According to r²SCAN, cubic FeGe2 (iron digermanide) (No. 225) has an interband ε_2 at 0.5 eV of 82, an interband ε_2 at 0.75 eV of 54, an interband ε_2 at 1 eV of 41, an interband ε_2 at 1.25 eV of 36, an interband ε_2 at 1.5 eV of 32 and an interband ε_2 at 2 eV of 27.
At the r2SCAN+rVV10 level, cubic BiAs (bismuth arsenide) (No. 225) shows an interband ε_2 at 0.5 eV of 206, an interband ε_2 at 0.75 eV of 486, an interband ε_2 at 1 eV of 248, an interband ε_2 at 1.25 eV of 91, an interband ε_2 at 1.5 eV of 41 and an interband ε_2 at 2 eV of 12.
At the r²SCAN level, tetragonal La2Pd3P4 (No. 115) shows an interband ε_2 at 0.5 eV of 22, an interband ε_2 at 0.75 eV of 22, an interband ε_2 at 1 eV of 14, an interband ε_2 at 1.25 eV of 15, an interband ε_2 at 1.5 eV of 12 and an interband ε_2 at 2 eV of 11.
According to r²SCAN, tetragonal BaScGe (No. 129) has an interband ε_2 at 3 eV of 11 and an interband ε_2 at 5 eV of 6.3.
At the r²SCAN level, orthorhombic TbRe2SiC (No. 63) shows an interband ε_2 at 3 eV of 13 and an interband ε_2 at 5 eV of 8.3.
At the r²SCAN level, Cs2YCd3F12 (R-3m) shows an interband ε_2 at 0.5 eV of 6.8, an interband ε_2 at 0.75 eV of 0.11, an interband ε_2 at 1 eV of 0.13, an interband ε_2 at 1.25 eV of 0.48, an interband ε_2 at 1.5 eV of 0.55 and an interband ε_2 at 2 eV of 0.53.
At the r²SCAN level, hexagonal ZrAgGa (No. 189) shows an interband ε_2 at 3 eV of 8.6 and an interband ε_2 at 5 eV of 8.2.
According to r²SCAN, Y2PdPt3Si4 (P-4m2) has an interband ε_2 at 0.5 eV of 53, an interband ε_2 at 0.75 eV of 28, an interband ε_2 at 1 eV of 23, an interband ε_2 at 1.25 eV of 24, an interband ε_2 at 1.5 eV of 17 and an interband ε_2 at 2 eV of 9.6.
According to r²SCAN, monoclinic Pt3Cu2Zn4 (No. 12) has an interband ε_2 at 3 eV of 8.2 and an interband ε_2 at 5 eV of 7.1.
At the r²SCAN level, tetragonal Y2IrAgC (No. 123) shows an interband ε_2 at 3 eV of 12 and an interband ε_2 at 5 eV of 6.0.
At the r²SCAN level, tetragonal Ba5Ag4In (No. 123) shows an interband ε_2 at 3 eV of 6.8 and an interband ε_2 at 5 eV of 4.5.
According to r²SCAN, tetragonal Ti2VPtC (No. 123) has an interband ε_2 at 0.5 eV of 28, an interband ε_2 at 0.75 eV of 28, an interband ε_2 at 1 eV of 29, an interband ε_2 at 1.25 eV of 22, an interband ε_2 at 1.5 eV of 23 and an interband ε_2 at 2 eV of 23.
According to r²SCAN, Sr2ZrPt4Ga3 (P-4m2) has an interband ε_2 at 0.5 eV of 49, an interband ε_2 at 0.75 eV of 48, an interband ε_2 at 1 eV of 32, an interband ε_2 at 1.25 eV of 26, an interband ε_2 at 1.5 eV of 31 and an interband ε_2 at 2 eV of 12.
At the r²SCAN level, tetragonal Hf4NiPd (No. 124) shows an interband ε_2 at 3 eV of 13 and an interband ε_2 at 5 eV of 7.1.
At the r²SCAN level, tetragonal La2MgIn (No. 123) shows an interband ε_2 at 0.5 eV of 18, an interband ε_2 at 0.75 eV of 20, an interband ε_2 at 1 eV of 39, an interband ε_2 at 1.25 eV of 35, an interband ε_2 at 1.5 eV of 29 and an interband ε_2 at 2 eV of 21.
At the r²SCAN level, tetragonal SrPt4Si4 (No. 87) shows an interband ε_2 at 0.5 eV of 21, an interband ε_2 at 0.75 eV of 8.5, an interband ε_2 at 1 eV of 7.8, an interband ε_2 at 1.25 eV of 8.9, an interband ε_2 at 1.5 eV of 8.6 and an interband ε_2 at 2 eV of 9.0.